monoclinic SrAg2SiSe2S2 (space group C2) | r2SCAN | mean atomic volume: 23.6 A^3/atom
monoclinic Li3AgU2Te6 (space group C2/m) | r2SCAN+rVV10 | mean atomic volume: 28.0 A^3/atom
monoclinic FePTe (space group P21/c) | r2SCAN | mean atomic volume: 16.6 A^3/atom
rhombohedral Y7CoI12 (space group R-3) | r2SCAN+rVV10 | mean atomic volume: 36.3 A^3/atom